First-principles data

crystal, space group, case, theory, work function [eV]
SrPdAgSi2, I-4m2, "(100) surface, thickness t = 8.7 Å", r²SCAN, 3.74
MgSc4C2S, P-6m2, "(11-20) surface, thickness t = 6.7 Å", r²SCAN, 2.88
Zr8CN2, C2/m, "(001) surface, thickness t = 4.9 Å", r²SCAN, 3.90
Pt2Ga2Al, P-3m1, "(11-20) surface, 12.7 Å film", MS-PBEl, 4.73
HfTa2Nb2, -, "(0001) film, ~10 Å thick, indexed on the ordered crystal's axes, outermost Ta replaced by Mo", HSE06, 4.21
ScAgZn2, F-43m, "(110) surface, thickness t = 6.8 Å", HSE03, 3.99
BaCa2Sn, Cmcm, "(110) surface, 9.5 Å film", SOGGA, 3.04
Sc2CuSe, Cmcm, "(110) surface, thickness t = 10.8 Å", r²SCAN, 3.02